* Si, substitutional N dopant next to the H interstitial, charge 0, C3v symmetry, local vibrational mode: the 2nd highest of 3, 2-fold degenerate: RPBE at r²SCAN's lattice harmonic wavenumber (64-site cell, one k-point) 666 cm-1
* α-cristobalite SiO2(101) with 4.9 single silanols per nm², gain peak (mostly the bend of CH bonded to two C and Ru; the lower in wavenumber of 2 such) in the infrared difference spectrum (after less before, reacting groups only, field normal to the surface, 20 cm-1 line width) of the step O-H* + Ru(EtCp)(dmpd) → O-Ru(EtCp)* + Hdmpd (dmpd = 2,4-dimethylpentadienyl), 1.6 nm² cell: r²SCAN+rVV10 (remark: such values missed their lab check in r2SCAN+rVV10; the product may have lower forms) harmonic wavenumber 1329 cm-1